HSE06 gives near-interface Si dangling bond (back bonds: 2 Si, 1 O) in a HfO2/SiO2/Si(001) stack (0.6 Å into the Si from interface 1, the upper (001) face of Si against SiO2, total charge 0, reaction: Si• + H2S → Si-SH + H) (remark: one path at one site in one model; the released atom ends up bonded, not free; more than one step, with one saddle converged; not checked against measurements) an energy barrier from the initial state to the transition state of 0.27 eV and a reverse barrier of 1.29 eV.
HSE06 predicts that O vacancy near the amorphous HfO2/amorphous InGa3Zn2O8 interface (0.7 Å into the amorphous InGa3Zn2O8 from interface 1, total charge 0, reaction: the O vacancy + H2 → 2 H on its cations) (remark: one path at one site in one model; an end point may not be fully relaxed; may include a change elsewhere in the stack; not checked against measurements) has an energy barrier from the initial state to the transition state of 1.44 eV.
r2SCAN predicts that a regular O atom near the interface of amorphous Al2O3 on amorphous In3GaZn2O8 (2.0 Å into the amorphous Al2O3 from interface 1, total charge +1, reaction: O-H → H on another O, sought towards the channel's middle) (remark: one path at one site in one model; not checked against measurements) has an energy barrier from the initial state to the transition state of 1.77 eV, a reverse barrier of 1.02 eV and an energy difference between final and initial states, E_f − Ei of 0.75 eV.
HSE06 predicts that a Si dangling bond (backed by three Si, a centre of the Pb family) near the interface of SiO2/Si(110) interface (0.9 Å into the Si from interface 1, total charge 0, reaction: Si• + HF → Si-F + H) (remark: one path at one site in one model; the released atom ends up bonded, not free; not checked against measurements) has an energy barrier from the initial state to the transition state of 1.06 eV, a reverse barrier of 1.19 eV and an energy difference between final and initial states, E_f − Ei of -0.13 eV.
RPBE gives Si dangling bond (Ge, O, Si back bonds) near the interface in HfO2/SiO2/Si0.75Ge0.25(001) strained to match Si (0.6 Å into the Si0.75Ge0.25 from interface 1, the upper (001) face of Si0.75Ge0.25 against SiO2, total charge 0, reaction: among the atoms of Si-Cl + H2O, a step that breaks Si-Cl and O-H and forms Si-O, Hf-Cl and O-H) (remark: one path at one site in one model; a more direct path may be much lower; not checked against measurements) an energy barrier from the initial state to the transition state of 2.17 eV and a reverse barrier of 4.23 eV.
HSE06 predicts that a Si dangling bond (backed by two Si and one Ge, a model of the Pb1 centre) near the interface of SiO2 on biaxially strained Si0.75Ge0.25(001) (in-plane lattice constant of Si) (1.0 Å into the Si0.75Ge0.25 from interface 1, total charge -1, reaction: Si-H + H in a bond of the channel → bare Si + H2) (remark: one path at one site in one model; the bonds that change differ from those named; the reactants have a lower arrangement; this method missed its lab check) has an energy barrier from the initial state to the transition state of 1.24 eV.
RPBE predicts that O vacancy near the amorphous Al2O3/amorphous InGaZnO4 interface (5.1 Å into the amorphous Al2O3 from interface 2, total charge 0, reaction: the O vacancy + H2 → 2 H on its cations) (remark: one path at one site in one model; not checked against measurements) has an energy barrier from the initial state to the transition state of 0.65 eV, a reverse barrier of 1.53 eV and an energy difference between final and initial states, E_f − Ei of -0.88 eV.
RPBE predicts that a near-interfacial regular Zn-O bond in model 2 of the amorphous SiO2/InGaZnO4 stack, both layers being amorphous (0.1 Å into the amorphous SiO2 from interface 1, total charge 0, reaction: Zn-O + H2 → Zn-H + H-O) (remark: one path at one site in one model; may include a change elsewhere in the stack; not checked against measurements) has an energy barrier from the initial state to the transition state of 1.38 eV, a reverse barrier of 1.38 eV and an energy difference between final and initial states, E_f − Ei of 0.00 eV.
r2SCAN+rVV10 gives a Si dangling bond backed by two C and one N near the nitrided SiO2/4H-SiC(11-20) interface (0.6 Å into the 4H-SiC from interface 2, total charge 0, reaction: Si• + HF → Si-F + H) (remark: one path at one site in one model; not checked against measurements) an energy barrier from the initial state to the transition state of 0.73 eV, a reverse barrier of 1.64 eV and an energy difference between final and initial states, E_f − Ei of -0.92 eV.
HSE06 predicts that regular network Si-O bond near the interface of a-SiO2 with an a-HfO2 overlayer (1.3 Å into the amorphous SiO2 from interface 1, total charge 0, reaction: Si-O + H2 → Si-H + H-O) (remark: one path at one site in one model; not checked against measurements) has an energy barrier from the initial state to the transition state of 3.99 eV.
HSE06 gives an O vacancy near the interface of SiO2 on the polar faces of GaN (6.1 Å into the amorphous SiO2 from interface 1, the Ga face, (0001), of GaN against SiO2, total charge 0, reaction: Si-Si + H2O → Si-OH + H-Si) (remark: one path at one site in one model; may include a change elsewhere in the stack; not checked against measurements) an energy barrier from the initial state to the transition state of 0.86 eV, a reverse barrier of 3.53 eV and an energy difference between final and initial states, E_f − Ei of -2.66 eV.
RPBE gives a gallium dangling bond back-bonded to three nitrogen atoms near the interface of Al2O3 with the (0001) surface of Al0.25Ga0.75N (0.9 Å into the Al0.25Ga0.75N from interface 1, the Ga face, (0001), of Al0.25Ga0.75N against Al2O3, total charge 0, reaction: Ga• + HCl → Ga-Cl + H) (remark: one path at one site in one model; the released atom ends up bonded, not free; not checked against measurements) an energy barrier from the initial state to the transition state of 0.06 eV, a reverse barrier of 0.39 eV and an energy difference between final and initial states, E_f − Ei of -0.33 eV.
RPBE predicts that near-interface Si dangling bond (back bonds: 2 N, 1 O) in Si4O5N2 on Si(001) (1.9 Å into the amorphous Si4O5N2 from interface 1, total charge 0, reaction: Si• + HCl → Si-Cl + H) (remark: one path at one site in one model; an end point may not be fully relaxed; not checked against measurements) has an energy barrier from the initial state to the transition state of 0.91 eV, a reverse barrier of 0.25 eV and an energy difference between final and initial states, E_f − Ei of 0.66 eV.
HISS predicts that an O vacancy near the interface of Al2O3 on GaN(0001) (1.1 Å into the amorphous Al2O3 from interface 2, the N face, (000-1), of GaN against Al2O3, total charge +1, reaction: H in the O vacancy → the vacancy + H on a nearby anion) (remark: one path at one site in one model; not checked against measurements) has an energy barrier from the initial state to the transition state of 2.41 eV, a reverse barrier of 1.09 eV and an energy difference between final and initial states, E_f − Ei of 1.32 eV.
r2SCAN+rVV10 predicts that an N DB with two Si back bonds and one Ga back bond near the Si3N4/GaN interfaces on the polar faces (1.5 Å into the amorphous Si3N4 from interface 1, the Ga face, (0001), of GaN against Si3N4, total charge 0, reaction: N-H + H′2 → N-H′ + HH′) (remark: one path at one site in one model; not checked against measurements) has an energy barrier from the initial state to the transition state of 1.45 eV, a reverse barrier of 1.45 eV and an energy difference between final and initial states, E_f − Ei of 0.00 eV.
HISS predicts that a single oxygen vacancy near the interface between (100)-oriented orthorhombic Hf0.5Zr0.5O2 and the amorphous SiO2 beneath it (1.8 Å into the amorphous SiO2 from interface 1, total charge +1, reaction: Si-H-Si → Si-Si + H on a nearby anion) (remark: one path at one site in one model; not checked against measurements) has an energy barrier from the initial state to the transition state of 1.93 eV, a reverse barrier of 3.82 eV and an energy difference between final and initial states, E_f − Ei of -1.89 eV.